Simulation summary

L12 HfPt3 (Pm-3m), -0.75% biaxial strain in the (001) plane by PBEsol (remark: without LO-TO splitting) => ω_max(Γ) 173 1/cm
AlRuAs (aluminum ruthenium arsenide) (No. 129) by HSEsol (remark: without LO-TO splitting) => ω_max(Γ) 416 1/cm
Ti2ZnN MAX phase by HSE06 => average DOS within approximately ±0.2 eV of the Fermi level 0.332 states/eV per atom
Nb5Cr intermetallic (No. 65) by HSE06 => formation energy 0.2 eV/atom
AgK2Rb2F5 (silver potassium rubidium fluoride) (No. 12) by r²SCAN+SOC => mean atomic volume 19 A^3/atom
CdIrF6 (cadmium iridium fluoride) (No. 148) by r²SCAN => theoretical band gap 0.5 eV
white tin (tin), (100) in-plane biaxial strain of +1.6%, no out-of-plane cell relaxation by GFN1-xTB (tight binding) (remark: doubtful) => energy difference ΔE with respect to the unstrained lattice -63.79 meV per atom, avg. in-plane stress (+ = tension) -3.089 GPa
KRbPdH2 (potassium rubidium palladium hydride) (No. 63) by PBEsol (remark: doubtful) => mean high-frequency relative permittivity 5.582, direction-averaged n(0) 2.362
W3S8O (No. 65), under 6 GPa by HSE06 => mean atomic volume 24 A^3/atom
Sn5S3Se2 (No. 71) by MACE-MPA-0 (machine-learned potential) (remark: without LO-TO splitting) => ω_max(Γ) 214 1/cm
SnSiO3 (No. 148) by r²SCAN => mean atomic volume 14 A^3/atom
Ga2GeTe4 (No. 12) by LDA => mean atomic volume 27 A^3/atom
Ca2O2Cl3 (No. 12), [100] axis strained uniaxially by -1% by MACE-MPA-0 (machine-learned potential) (remark: doubtful: it relaxed to a cell whose proportions differ from the given one's by over 8%; without LO-TO splitting) => ω_max(Γ) 1082 1/cm
CdAlSbSe (R3m), -2% biaxial strain in the (0001) plane by HSE06 => theoretical Eg (direct) 1.174 eV, energy difference ΔE with respect to the unstrained lattice 7.821 meV per atom, avg. in-plane stress (+ = tension) -2.206 GPa
Zr5V (C2/m) by r²SCAN => avg. NN distance at the V site (8 neighbors) 2.845 angstrom
TaTiCN (No. 31) by revTPSS => average DOS within approximately ±0.2 eV of the Fermi level 0.281 states/eV per atom
TaV2W2Mo intermetallic (No. 38), at the lattice parameters of TaNb2W2Mo by PBEsol => dimensionless electron–phonon coupling λel-ph 0.565, mean free path le of conduction electrons at room temperature 5.615 nm
CsAcTeSe (No. 160) by RS-DDH => theoretical Eg (direct) 3.521 eV
FeAu7 (Fm-3m) by PBEsol (remark: not the ground state) => average DOS within approximately ±0.2 eV of the Fermi level 0.998 states/eV per atom, spin polarisation near the Fermi level -68.74 %, largest on-site spin moment 3.123 Bohr magnetons
Ba3NiO4 (barium nickel oxide) (No. 167) by TASK => magnetic moment per atom 0.2 Bohr magnetons per atom
GdCuMnGe2 (gadolinium copper manganese germanide) (No. 119), -2.4% biaxial strain parallel to (100) by SevenNet-l3i5 (machine-learned potential) => frequency of the lowest Γ-point optical mode (negative values denote imaginary frequencies) 82.32 1/cm
15R-silicon carbide, -0.8% biaxial strain parallel to (11-20) by HSE06 => theoretical Eg (direct) 4.269 eV, energy difference ΔE with respect to the unstrained lattice 2.414 meV per atom, avg. in-plane stress (+ = tension) -4.750 GPa; vs experiment: unstrained SiC (3C, F-43m): smallest direct gap 6.0 eV (298 K)
BN (F-43m), +3.6% uniaxial strain along [111], other dimensions held by PBEsol => theoretical band gap 4.2 eV; vs experiment: unstrained BN (cubic (zincblende), F-43m): band gap 6.0 eV (indirect)
TiCuZnAl intermetallic (No. 47) by HSE06 (remark: doubtful: it relaxed to a cell whose proportions differ from the given one's by over 8%) => theoretical band gap 0.0 eV